crystal  space group  case  method  remark  result
bare Mo(110)  -  reaction AlMe3 → AlMe2* + Me* (AlMe3 = trimethylaluminium), 1.12 nm² cell, gas at 10 Pa  transition-state theory on rev-vdW-DF2//r²SCAN+rVV10  this method missed its lab check on sticking probabilities; a lower path may exist; a lower, reacted state exists  log10 of the rate constant from the adsorbed state in s⁻¹ at 250 °C 12.8
4H-silicon carbide  P6₃mc  Ti-for-Si substitution neighboring the C self-interstitial, 4H polytype, charge -2, Cs symmetry, local vibrational mode: the 2nd highest of 2, mainly a stretch of Si-C  RPBE at r²SCAN's lattice  -  harmonic frequency 1023 cm-1
ScNiGe  Pnma  r2SCAN-relaxed structure, b < a < c  HSE06 hybrid DFT  -  average Fermi velocity 5.64 ×10⁵ m/s
reaction Ni(Me-amd)* → Ni* + Me-amd* on Al/Ni-terminated NiAl(110) precovered with 5.3 Al(CH3) per nm²  -  0.94 nm² cell, Me-amd: N,N'-dimethylacetamidinate  r²SCAN+rVV10//rev-vdW-DF2  this method puts whole depositions too far uphill; an adsorbed state may be short-lived  ΔE_r (each adsorbed species calculated separately) -0.57 eV
gas-phase dissociation dmae → (CH3)2NCH2CH2 + O  -  parent molecule: 2-dimethylaminoethoxyl radical  r²SCAN-D4//ωB97X-D3(BJ)  not checked against measurements  bond dissociation energy (BDE) at 0 K 4.21 eV
gas-phase reaction MoOF4 + cyclo[OSiH2OSiH2OSiH2] → MoO(OSiH2OSiH2OSiH2F)F3  -  second reactant: a molecular model of a siloxane ring of three Si; surface modeled: silica  ωB97M-V//ωB97X-D3(BJ)  not checked against measurements; the new group bends back onto the metal, which a surface may not allow  reaction enthalpy ΔH_r (298 K) -84.1 kJ mol⁻¹; Gibbs free energy change for the reaction at 100 °C and 1 bar -26.6 kJ mol⁻¹; Gibbs free energy change for the reaction at 200 °C and 1 bar -10.8 kJ mol⁻¹; Gibbs free energy change for the reaction at 300 °C and 1 bar 4.8 kJ mol⁻¹; Gibbs free energy change for the reaction at 400 °C and 1 bar 20.2 kJ mol⁻¹
clean W(110)  -  tetrakis(dimethylamido)hafnium adsorbed on a full inhibitor layer of benzotriazole (bound by benzotriazole → C6H5N3*; 2.0 per nm²), A = 1.48 nm², P = 10 Pa  transition-state theory on optB88-vdW//r²SCAN+rVV10  not checked against measurements; with estimated vibrations  log10 of the equilibrium fractional coverage by the intact molecule at 250 °C, ignoring reactions -4.0
gas-phase abstraction Ir(MeCp)(chd) + OH → Ir(cyclo[C(CH2)CHCHCHCH])(chd) + H2O  -  chd: 1,3-cyclohexadiene  transition-state theory with Eckart tunneling on PBE0-D3(BJ)//ωB97X-D3(BJ)  not checked against measurements  log₁₀ of the second-order rate constant (cm³ molecule⁻¹ s⁻¹) in the infinite-pressure limit at 100 °C -10.5; log₁₀ of the second-order rate constant (cm³ molecule⁻¹ s⁻¹) in the infinite-pressure limit at 200 °C -11.0; log₁₀ of the second-order rate constant (cm³ molecule⁻¹ s⁻¹) in the infinite-pressure limit at 300 °C -11.3; log₁₀ of the second-order rate constant (cm³ molecule⁻¹ s⁻¹) in the infinite-pressure limit at 400 °C -11.5
diamond cubic silicon  Fd-3m  substitutional B neighboring Ni in an interstitial position, energetically preferred configuration in each charge state  HSE06 hybrid DFT  -  P_min (q = 0), lowest principal value of the elastic dipole tensor P_ij (P > 0 for expansion) -9.2 eV; median of the three elastic dipole tensor eigenvalues for the defect with charge 0 (positive when the crystal tends to expand) -7.2 eV; largest eigenvalue of the defect force-dipole tensor at charge 0 (positive when the defect expands the lattice) -5.8 eV
one F atom replacing one O atom in a-InGaZnO₄  -  Q = +1, fluoride ion, CN = 3, r(Ga–F) = 2.00 Å, r(In–F) = 2.22/2.41 Å  r2SCAN meta-GGA  a learned potential made the glass  highest harmonic vibrational frequency of the defect atoms (host fixed) 407 cm-1; Bader charge of that F -0.81 e
(2×2)-O_hcp/Ru(0001) at θ_O = 0.25  -  surface Ru atom (bonded to 2 H, O and 9 Ru; 1.1 Å below the adsorbate-free surface's top heavy atom) beside reacted SiH3(NMe2) (split into C2H7NSi (on Ru) and 2 × H (on Ru)), θ = 0.99 nm⁻²  RPBE ΔSCF on r²SCAN+rVV10 geometries  its lab check passed, but had no case like this; other products may be lower  BE(Ru 3d5/2) relative to the Fermi edge with single-line experimental calibration 279.98 eV; ΔE_B(Ru 3d5/2) relative to the substrate line -0.02 eV
adsorbed O₂ on Pt(111)  -  -  r²SCAN+rVV10//rev-vdW-DF2  the same calculation in rev-vdW-DF2 missed its lab check  E_ad (negative = bound) -0.94 eV; energy of formation from H₂O(g) and H₂(g) 4.03 eV
hexafluoroacetylacetone (enol) adsorbed on amorphous Al2O3 with 7.2 OH per nm²  -  non-dissociative adsorption, θ = 0.90 nm⁻²  r²SCAN+rVV10  one small patch, and a learned potential made the glass; the surface is metastable, as it has a lower form  total Bader charge summed over the adsorbate atoms, net of nuclear charge -0.14 e; ΔE_vac on adsorption 0.03 eV
C-doped SiGe (F-43m, 6.25% of Si sites substituted, 1.5×10²¹ cm⁻³)  -  long-range-ordered alloy, regularly spaced neutral dopants, constrained to the pristine r2SCAN cell, no SO coupling  LAK on r²SCAN geometries  not checked against measurements  energy shift of the top of the valence band on doping, with the cores of the host atoms lined up -0.012 eV; remaining spectral weight at the top of the valence band 94 %; C-projected weight of the valence-band edge 2.8 %; shift of the conduction band minimum on doping, referenced to the host atomic cores -0.001 eV; Bloch character retained by the conduction band edge 93 %; C contribution to the conduction band minimum 4.1 %
beta-silicon nitride  -  As-for-N substitution, charge +2, on the N site with 3 Si at 1.73 Å, atom: N with 3 Si at 1.89 Å and 1 As at 2.05 Å, 2.0 Å from the defect  HSE06 ΔSCF on r²SCAN geometries  such values missed their lab check  N 1s BE shift referenced to the same crystallographic site in the pristine host 2.91 eV; ΔE_B(N 1s) relative to the perfect-crystal N site average 2.61 eV
CH2CCHC adsorbed on Ir(111) precovered with 3.9 O per nm²  -  1.03 nm² cell  rev-vdW-DF2  this method missed its lab check on clean surfaces  energy of formation from CH₄(g) and H₂(g) 4.11 eV; adsorption energy penalty vs. the clean surface (positive = weaker binding) 0.55 eV
gaseous YPhCl2  -  -  PBE0-D3(BJ)  -  Y-L bond length (L bound through C) 2.265 Å; Y-L bond length (L bound through Cl) 2.452 Å; IAO charge on the central Y 1.27 e; q_Bader(Y), central atom 2.10 e
baddeleyite-type ZrO₂ (P21/c) containing compensating V_O on 3.12% of the O sublattice and 12.5% Y (cation basis) that fills in turn neighboring cation planes whose normal is the polar phase's b axis  -  fully relaxed Zr₂₈Y₄O₆₂ supercell  HSE06 on r²SCAN+rVV10 geometries  not checked against measurements  computed band gap (counting any defect levels) 5.07 eV
zinc blende Al0.75Sc0.25N with Ga on 25% of the cation sites  -  stress-free, one quasi-random Al24Sc12Ga12N48 cell  HSE06 on r²SCAN+rVV10 geometries  not checked against measurements  valence band offset relative to the wurtzite phase (anion-aligned) -0.15 eV; LUMO level relative to the wurtzite phase's LUMO, aligned at the anions -0.58 eV
gaseous Zr(OMe)4  -  name: tetramethoxozirconium  ωB97M-V//ωB97X-D3(BJ)  -  energy change on structural relaxation of the cation after vertical ionization -0.66 eV
zincblende AlN with 4.17% Cr cation substitution  -  unstressed, disorder represented by a single Al₄₆Cr₂N₄₈ quasirandom cell  DFT-LDA  the same calculation in HSE06 missed its lab check  computed band gap (counting any defect levels) 0.00 eV
amorphous In-Ga-Zn oxide (In:Ga:Zn = 5:1:3)  -  H atom (neighbours Zn at 1.64 Å (which has 3 O), In at 2.02 Å (5 O), In at 2.43 Å (3 O); nearest O at 2.72 and 2.74 Å) at an O vacancy holding one H (charge -1; as H on metal; the missing O was bonded to 3 In and 1 Zn; nearest metals In at 1.9 Å, Zn at 2.3 Å, In at 2.3 Å, In at 2.5 Å and In at 3.7 Å)  HSE06 on r²SCAN geometries  such values missed their lab check, which had only other elements; a learned potential made the glass; it may ionize in a larger cell; metals trap two of the electrons, and in HSE06 such forms are almost never as stable as charge +1  nuclear quadrupole coupling constant C_Q of ²H 0.041 MHz; η_Q 0.88
alpha-quartz SiO2  P3221  Nb on Si's site, net spin 2 μB at charge -1 and 1 μB at charge -2  DD-r²SCAN  one vibration describes it poorly; the carrier changes its orbital on the way; from an extrapolated curve; such barriers missed their lab check, and real ones can be far lower  classical barrier for electron capture at charge state -1 (configuration-coordinate diagram) 2.46 eV; nonradiative electron capture barrier in the Marcus approximation, charge state -1 before capture 0.56 eV; hole capture barrier from Marcus theory (initial charge state -2) 1.79 eV
dissociative electron capture by gaseous MoOF₂ to give MoOF⁻ and atomic fluorine  -  -  r²SCAN-D4//ωB97X-D3(BJ)  not checked against measurements  thermodynamic energy threshold E_thr at 0 K 4.52 eV
unsupported (110) nanosheet comprising 6 cationic layers of t-HfO₂ (P42/nmc)  -  indices based on a 3.6 × 3.6 × 5.2 Å unit cell, +3% in-plane biaxial strain, no adsorbates, symmetry imposed  r²SCAN+rVV10  not checked against measurements; keeps its phase only while its symmetry is held  average nearest-neighbour bond length in cation plane 1 counted inwards from the surface (mean of upper and lower faces) 2.096 Å; average nearest-neighbour bond length in cation plane 2 counted inwards from the surface (mean of upper and lower faces) 2.149 Å; average nearest-neighbour bond length in cation plane 3 counted inwards from the surface (mean of upper and lower faces) 2.137 Å
monoclinic gallium(III) oxide  -  N in an interstitial position, total magnetization (μB): 1 for q = +4, 0 for q = +3  DD-r²SCAN  the same atoms are lower as another defect; such values missed their lab check  photoluminescence linewidth at 0 K for recombination of a conduction-band electron with the defect in charge state +4 0.71 eV
Ta(CH₃OH)(CH₃O)₂N on N-terminated ε-TaN(10-11)  -  -  RPBE//rev-vdW-DF2  the same calculation in rev-vdW-DF2 missed its lab check  formation energy (reference states: Ta(s), CH₄(g), H₂O(g), NH₃(g), H₂(g)) -0.05 eV
Hf–O bond cleavage in Hf(OH)₃-OHf(OH)₃ (a cluster model of HfO₂) by aqueous NH₂OH attacking through its O atom  -  1 M etchant, 3 more waters treated explicitly, bond from the metal to the incoming group forms first  r²SCAN-D4/SMD//B3LYP-D4  this method missed its lab check; the change with temperature is unreliable; the metal has fewer neighbors than in many solids, so may react far more easily than its film; the metal may hold too few waters; ωB97M-V's barriers on metals are below measured ones; forms with a further bridge, which can be much lower, were left out  log10(k_Eyring/s⁻¹) per bond at 80 °C with 1 mol/L etchant 3.4
amorphous In-Ga oxide (In:Ga = 3:1)  -  In atom (with a share of the trapped electrons; neighbours O at 2.10, 2.14 and 2.19 Å; nearest metal Ga at 2.64 Å; 2.02 Å from the defect) at an O vacancy (charge 0; the missing O was bonded to 1 In and 2 Ga; nearest metals Ga at 2.0 Å, In at 2.0 Å, Ga at 2.7 Å, Ga at 3.2 Å and In at 3.5 Å)  LAK on r²SCAN geometries  such values missed their lab check, which had only other elements; a learned potential made the glass  ¹¹⁵In quadrupolar coupling constant C_Q -402 MHz; η_Q 0.20
monoclinic (P21/c) ZrO2 with La on 6.25% of the cation sites and compensating vacancies on 1.56% of the O sites  -  clamped to the polar phase's (001) plane at -2% biaxial strain, in its own lowest orientation, one quasi-random Zr30La2O63 cell  r²SCAN+rVV10  -  ⟨Z*⟩ of La 4.36 e; ⟨Z*⟩ of Zr 5.29 e; ⟨Z*⟩ of O -2.66 e
organosilicate glass (SiCOH) with two methyl groups to three Si (modelled as Si27C18O45H54)  -  reaction Si-O + H2S → Si-SH + H-O of one molecule with one Si-O bond, at one 1.64 Å bond picked for a low product, with the attacked Si bonded to 3 O and 1 C, and the leaving O to 2 Si at an angle of 134° to the bond, before the molecule comes  r²SCAN+rVV10  the glass is a bond-switching model  q_Bader(attacked Si) 3.15 e; Bader charge q(O) of the leaving atom -1.64 e
SiN(CH₃)₂ adspecies on the Si termination of Mo₅Si₃(110)  -  -  RPBE//rev-vdW-DF2  the same calculation in rev-vdW-DF2 missed its lab check  ΔE_form (ref. CH₄(g), NH₃(g), SiH₄(g), H₂(g)) 1.59 eV